compound  theory  energy relative to the initial configuration [eV]
Si: silicon with 2 Si added, structure d065af  r²SCAN  -0.25
HfO2: monoclinic HfO2 with 1 Al and 1 N added, and 1 Hf and 2 O removed, in charge state −2, structure 78f0c5  r²SCAN  -0.24